Computed values

Crystal, Space group, System, Functional, Remark, Result
wurtzite ZnO doped with 16.7% Mg on the cation sites, -, "film orientation (0001), +2% biaxial strain, single quasi-random Zn40Mg8O48 supercell, mono-domain", DFT-PBEsol, not checked against measurements, elastic constant C11 193 GPa; elastic constant C12 109 GPa; elastic constant C13 100 GPa; elastic constant C33 162 GPa; elastic constant C44 42 GPa
a free-standing (111) film of 5 cation layers cut from polar orthorhombic (Pca21) HfO2, -, "polar axis c, with 1 × (O replaced by N on the positive face and H⁺ added on the negative face) per 45 Å² cell", r²SCAN+rVV10, not checked against measurements; sensitive to the arrangement of H; the k-mesh can miss a band edge, "electron affinity (from the bulk band edge, polarization's positive face) 1.91 eV; electron affinity (from the bulk band edge, polarization's negative face) 1.53 eV"
gaseous GeH2, -, name: germylene, binary-encounter-Bethe (BEB) theory on Hartree-Fock orbitals with an ωB97M-V threshold, not checked against measurements, "electron-impact ionization rate coefficient (Maxwellian electrons, kT = 2 eV) 3.1e-16 m³/s; electron-impact ionization rate coefficient (Maxwellian electrons, kT = 3 eV) 2.1e-15 m³/s; electron-impact ionization rate coefficient (Maxwellian electrons, kT = 5 eV) 1.1e-14 m³/s; electron-impact ionization rate coefficient (Maxwellian electrons, kT = 10 eV) 4.7e-14 m³/s"
ZnCl2 on hydroxylated α-cristobalite SiO2(101) with 4.9 Q3 silanols per nm², -, "non-dissociative adsorption, θ = 0.61 nm⁻²", r²SCAN+rVV10, -, deformation energy of the surface 0.51 eV; deformation energy of the adsorbate 0.51 eV; interaction energy of the deformed adsorbate and surface -2.41 eV; nonlocal dispersion term of the adsorption energy -0.23 eV; zero-point energy change on adsorption 0.02 eV; highest harmonic wavenumber of the adsorbate 400 cm-1
a-InZnO (In:Zn = 2:1), -, "In atom (neighbours O at 2.08, 2.14, 2.15, 2.16, 2.19 and 2.54 Å; nearest metal In at 3.07 Å; 5.44 Å from the defect) at an O vacancy (charge +1; the missing O was bonded to 4 In; nearest metals In at 2.0 Å, In at 2.3 Å, In at 2.4 Å, In at 2.8 Å and Zn at 3.7 Å)", DFT (r2SCAN), not checked against measurements; a learned potential made the glass; the structure isn't a minimum in HSE06; it may ionize in a larger cell; this method's Ga and In couplings were 30 to 70% too small in two measured radicals; the isotropic part lacks core polarization; this form is never the stable one in HSE06, isotropic ¹¹⁵In hyperfine coupling 60.1 MHz; principal ¹¹⁵In hyperfine value (smallest in size) 58.2 MHz; principal ¹¹⁵In hyperfine value (middle in size) 58.3 MHz; principal ¹¹⁵In hyperfine value (largest in size) 63.8 MHz
short-circuited metal-ferroelectric-metal capacitor of P4mm PbTiO3(001) with SrO-terminated SrRuO3(001) as the metal, -, "21 cation planes thick, ending in TiO2, cubic perovskite SrRuO3 strained to fit the film, abrupt single-domain model, planes counted from the interface that the polarization points away from", r²SCAN+rVV10, not checked against measurements, density of states at the Fermi level in cation plane 7 5.1e-07 per eV per cation; density of states at the Fermi level in cation plane 8 1.4e-07 per eV per cation; density of states at the Fermi level in cation plane 9 4.5e-08 per eV per cation; density of states at the Fermi level in cation plane 10 3.9e-08 per eV per cation; density of states at the Fermi level in cation plane 11 6.6e-08 per eV per cation; density of states at the Fermi level in cation plane 12 2.4e-07 per eV per cation
amorphous oxide with a metal composition of In:Ga:Zn = 3:1:1, -, "O atom (bonded to 2 In and 1 Zn; 2.76 Å from the defect) at an O vacancy (charge 0; the missing O was bonded to 2 In and 2 Zn; nearest metals In at 1.8 Å, Zn at 2.0 Å, Zn at 2.1 Å, In at 2.4 Å and Zn at 3.2 Å)", HSE06 on r²SCAN geometries, such values missed their lab check; a learned potential made the glass, quadrupole coupling C_Q of ¹⁷O -3.19 MHz
Al-doped HfO2/SiO2 on Si(001), -, "Si dangling bond (backed by three Si) (charge -1; 0.4 Å into the Si from the Si/SiO2 interface at the channel's lower face; nearest its centre are Si at 0.0 Å, Si at 2.3 Å and Si at 2.4 Å) in a stack", PBEsol on HSE06 geometries, atoms' shifts narrowly missed their lab check; one small model of the interface, "initial-state Si 2p binding-energy shift caused by the defect (one atom 3.9 Å from the defect's centre, the higher in value of 2 sorts there) -0.21 eV; initial-state O 1s binding-energy shift caused by the defect (one atom 3.9 Å from the defect's centre) -0.23 eV; initial-state Si 2p binding-energy shift caused by the defect (one atom 4.0 Å from the defect's centre) -0.33 eV"
B-Ta2O5, -, Mn substituting for Ta, hybrid DFT (HSE06), this method missed its lab check on levels, emission width at 300 K (hole capture at charge -2) 0.74 eV
CH2CHCH2-covered Si-terminated MnP-type RhSi(011) (cell setting b < a < c), -, supercell area of 1.58 nm², RPBE//rev-vdW-DF2, not checked against measurements; lies above a mixture of thinner and denser layers in rev-vdW-DF2, "mean formation energy per adsorbate (6.9 per nm², against CH4(g) and H2(g)) 4.17 eV"
"tetragonal (P42/nmc) Hf0.5Zr0.5O2 with Y on 6.25% of the cation sites, compensating vacancies on 1.56% of the O sites and uncompensated vacancies on 3.12% of the O sites", -, "stress-free, one quasi-random Hf15Zr15Y2O61 cell", DFT-PBEsol, not checked against measurements, shortest edge of the pseudocubic cell 5.072 Å; middle edge of the pseudocubic cell 5.074 Å; longest edge of the pseudocubic cell 5.147 Å
reaction Al(Me-amd)(CH3)2* → Al(CH3)2* + Me-amd* on Al-terminated θ-CuAl2(001), -, "Me-amd: N,N'-dimethylacetamidinate", optB88-vdW//rev-vdW-DF2, this method puts whole depositions too far uphill, reaction energy (each species adsorbed separately) 0.46 eV
SiO2 on (1-100) 4H-SiC, -, "interstitial H (charge -1; 0.6 Å into the amorphous SiO2 from the interface; nearest its centre are H at 0.0 Å, O at 1.0 Å and C at 1.9 Å) in a stack", PBEsol on HSE06 geometries, "atoms' shifts narrowly missed their lab check; one small model of the interface; the H stays a proton, with its electrons on the stack's own atoms", initial-state O 1s binding-energy shift caused by the defect (one atom 1.0 Å from the defect's centre) -1.76 eV; initial-state C 1s binding-energy shift caused by the defect (one atom 1.9 Å from the defect's centre) -3.03 eV; initial-state Si 2p binding-energy shift caused by the defect (one atom 2.1 Å from the defect's centre) -0.87 eV; initial-state O 1s binding-energy shift caused by the defect (one atom 2.3 Å from the defect's centre) -0.54 eV; initial-state O 1s binding-energy shift caused by the defect (one atom 2.7 Å from the defect's centre) -0.30 eV; initial-state Si 2p binding-energy shift caused by the defect (one atom 2.8 Å from the defect's centre) -0.65 eV
reaction H2* + O* → OH* + H* on Mo/N-terminated β-Mo2N(001), -, -, optB88-vdW//rev-vdW-DF2, the same calculation in rev-vdW-DF2 missed its lab check, activation barrier from the separately adsorbed reactants 0.57 eV
Al-substituted m-phase HfO2 (P21/c) with an Al cation fraction of 6.25% and a compensating O-vacancy fraction of 1.56%, -, "εxx = εyy = -2% referred to the polar phase's (001) plane, this phase's own lowest-energy orientation, one SQS realization, Hf30Al2O63", DFT-PBEsol, not checked against measurements, energy relative to the polar Pca21 film -46.2 meV per formula unit
V_Zn–2H near the a-HfO2/a-InGaZn4O7 interface, -, 2.2 angstroms inside the InGaZn4O7 (amorphous) from interface 1, TASK, one site in one model; one charge is only metastable; the glass itself may hold the carrier; the passivant doesn't stay bonded at the defect; the defect moves or rebonds away from this site; includes a wider rearrangement of the stack; the same calculation in HSE06 missed its lab check, transition level above valence band of amorphous InGaZn4O7 (+4/+3) -0.80 eV
clean Mo(110), -, "N atom (in C4H12N2Sn; bonded to 2 C and Sn) of reacted Sn(NMe2)4 (split into C4H12N2Sn (on Mo) and 2 × C2H6N (on Mo)), θ = 0.89 nm⁻²", PBEsol ΔSCF on r²SCAN+rVV10 geometries, "not checked against measurements; other products may be lower; the hole is probably overscreened in this small cell; a charge-transfer final state, so the main line may lie higher", "core-level N 1s binding-energy shift (relative to N bonded to 2 C and Sn in gaseous Sn(NMe2)4, after adding the adsorbate-free surface's work function) -0.73 eV"
amorphous In-Ga-Zn oxide (In:Ga:Zn = 5:1:6), -, "O atom (neighbours Zn at 1.91 Å (which has 4 O), Zn at 1.98 Å (4 O), In at 2.10 Å (4 O); 1.74 Å from the defect) at an O vacancy (charge +2; the missing O was bonded to 2 In and 2 Zn; nearest metals In at 2.2 Å, Zn at 2.2 Å, Zn at 2.2 Å, In at 2.3 Å and Zn at 3.6 Å), 1 eV broadening, energy scale calibrated to ZnO's measured peak", r²SCAN with half a core hole, such values missed their lab check; a learned potential made the glass; includes a lasting rearrangement of the glass, onset of the O K-edge absorption (where the cross-section reaches 0.25 Mb) 531.06 eV; centroid of the O K-edge absorption (over 528 to 548 eV) 538.42 eV; peak energy of the O K-edge absorption (1st of 5 peaks) 534.1 eV; peak energy of the O K-edge absorption (2nd of 5 peaks) 536.2 eV; peak energy of the O K-edge absorption (3rd of 5 peaks) 539.5 eV; peak energy of the O K-edge absorption (4th of 5 peaks) 541.4 eV
NiGe, "Pnma, orthorhombic", "slip along [010] on the (001) plane, interplanar spacing at the slip plane 1.00 Å, lattice parameters b < a < c", RPBE on r²SCAN geometries, not checked against measurements, unstable stacking fault energy (also relaxed sideways) 988 mJ/m²
Ge–H bond oxidation in GeH(GeH3)2-H (Ge cluster model) by aqueous ClO⁻, -, "etchant conc. 1 M, single-step oxidation, 3 added explicit H₂O", ωB97M-V/SMD//B3LYP-D4, this method missed its lab check, "Gibbs energy of the reactant complex relative to the separated reactants (25 °C) 30.7 kJ/mol; Gibbs energy of the transition state relative to the separated reactants (Ge-O forms, H-O forms, Ge-H breaks and O-Cl breaks, 25 °C) 128.7 kJ/mol; Gibbs energy of the product complex relative to the separated reactants (25 °C) -314.3 kJ/mol"
a-Al2O3 slab with 7.2 surface OH per nm², -, "Mo(CO)6 adsorbed on a full inhibitor layer of butanoic acid (bound by nPrCOOH + OH* → C4H7O2* + H2O; 4.5 per nm²), less one molecule per cell,, at a gas pressure of 10 Pa, in a 1.11 nm² simulation cell", transition-state theory on r²SCAN+rVV10, not checked against measurements; one patch of a glass that a learned potential made; the reference layer relaxed to a lower form; the slab has a lower form; with estimated vibrations, "log10 of the equilibrium fractional coverage by the intact molecule, ignoring reactions (250 °C) -4.7"
bare Cu(111) vs. hydroxylated monoclinic ZrO2(-111) (4.5 bridging OH nm⁻²), -, "initial uptake of HfCl4 after the inhibitor bis(dimethylamino)dimethylsilane (100 Pa; a layer with a one-molecule gap in each cell wherever it stays), precursor gas at 10 Pa", transition-state theory on rev-vdW-DF2//r²SCAN+rVV10 (no better than guessing on published processes), "this method missed its lab check on sticking probabilities; first steps on ideal surfaces, not a film's selectivity; the limits are for a further step that takes 1 s or no time; this approach missed its lab check on selectivity; uptake on ZrO2 may be too high", lower limit of log10 of the uptake rate on Cu(111) over that on ZrO2 (150 °C) -8.8; upper limit of log10 of the uptake rate on Cu(111) over that on ZrO2 (150 °C) 0.0
a-Ga2O3, -, "Ga atom (bonded to 4 O and 1 H; to 4 O without the defect; 1.87 Å from the defect) at an O vacancy holding two H (charge 0; as two H on metals; the missing O was bonded to 3 Ga; nearest metals Ga at 1.6 Å, Ga at 1.8 Å, Ga at 2.7 Å, Ga at 2.8 Å and Ga at 3.4 Å)", DFT (r2SCAN), such values missed their lab check; a learned potential made the glass, quadrupole coupling C_Q of ⁷¹Ga 25.0 MHz; field-gradient asymmetry η 0.49
Al(N(CH3)2)2(iPr-amd) adsorbed on Al/Ni-terminated NiAl(110), -, "iPr-amd: N,N'-diisopropylacetamidinate", rev-vdW-DF2, this method missed its lab check, "adsorption energy (negative if bound) -1.99 eV; formation energy (against Al(s), CH4(g), NH3(g) and H2(g)) 6.78 eV"
ScAl7N8, Cm, "Si on N's site, an ordered alloy, on the 2a site with 4 Al neighbours at a mean 1.94 Å", hybrid DFT (HSE06), an unsure finite-size correction; the host's gap may be too narrow; not checked against measurements, transition level above valence band (+5/+1) 1.81 eV; transition level below conduction band (+5/+1) 3.56 eV
gaseous InCl(OtBu), -, name: (tert-butoxo)chloroindium, B2GP-PLYP-D3(BJ)//ωB97X-D3(BJ), not checked against measurements; the ion is at best metastable, adiabatic ionization energy 7.38 eV
TiAl3-type TaNi3, -, at the r2SCAN equilibrium geometry, HSE06 + Boltzmann transport with a constant mean free path, the same calculation in r2SCAN missed its lab check, ordinary weak-field Hall coefficient at 295 K (negative if electron-like) (field along a) 1.18 ×10⁻¹⁰ m³/C; ordinary weak-field Hall coefficient at 295 K (negative if electron-like) (field along c) 0.233 ×10⁻¹⁰ m³/C; ordinary weak-field Hall coefficient at 295 K (negative if electron-like) (averaged over directions) 0.865 ×10⁻¹⁰ m³/C
ZnS, "F-43m, cubic", "(111) coherent twin boundary, ortho-twin, ε∥ = −2% (biaxial)", PBEsol on r²SCAN geometries, -, step in an electron's potential energy across the fault (going towards the cation face) -0.002 eV
"TiN(111), with a full layer of O in the places of the next N, and H on one O in three", -, "Hf atom (bonded to 4 I, and to O of the surface) of intact adsorbed HfI4, coverage 1.08 per nm²", r²SCAN ΔSCF on r²SCAN+rVV10 geometries, "its lab check passed, but had no case like this; an idealized termination; its calibration, in a metal, may not carry over; less sure for a transition metal in a compound", "core-level Hf 4f7/2 binding energy (from the Fermi level, calibrated to one measured line) 16.66 eV"
Cu, "Fm-3m, cubic", "H at an interstitial site, most stable position, H coordination: 6 Cu, H source: H2(g)", DFT (r2SCAN), -, solution energy (without zero-point energy) 0.45 eV; solution energy (with zero-point energy) 0.45 eV
TaN, "P-6m2, hexagonal", Al substituting for N, RPBE on r²SCAN geometries, not checked against measurements; may not be converged with the cell's size, solution energy (against bulk Al and N2) 8.61 eV
CH2CH adsorbed on Si-terminated Mo3Si(110), -, -, RPBE//rev-vdW-DF2, the same calculation in rev-vdW-DF2 missed its lab check, formation energy (against CH4(g) and H2(g)) 2.50 eV